Computed values

Formula; Space group; Theory; Longitudinal wave velocity of the polycrystalline aggregate [km s⁻¹]; Transverse sound velocity vt of the polycrystalline aggregate [km s⁻¹]; Debye temperature ΘD from the average sound velocity [K]
Zr3AlC; Pm-3m, cubic; PET-OMat-S (machine-learned potential); 6.434; 3.668; 458.9
Fe2PtNiN; P4/mmm, tetragonal; DFT-r2SCAN; 5.285; 2.486; 371.7